Simulation summary

Compound  System  Functional  Remark  Differential reaction energy per molecule from 2.43 to 3.04 molecules/nm² (negative = favorable) [eV]  Differential reaction energy per molecule from 3.04 to 4.06 molecules/nm² (negative = favorable) [eV]
uncoated GaN(10-10) substrate  ordered monolayer of the phosphonic acid C6H7O3P (R-PO(OH)2 → RPO3H* + H*, R = phenyl, H* on a surface anion)  r2SCAN+rVV10 on rev-vdW-DF2 geometries  not checked against measurements; a small difference, which magnifies errors; at one density or more, protons moved, so the layer isn't quite the equation's product  -6.4  -2.2